Simulation summary

SevenNet-l3i5 (machine-learned potential) predicts that rhombohedral BiAlPAs (space group R3m) (remark: without LO-TO splitting) has a maximum zone-center phonon frequency (no LO-TO splitting) of 385 cm^-1.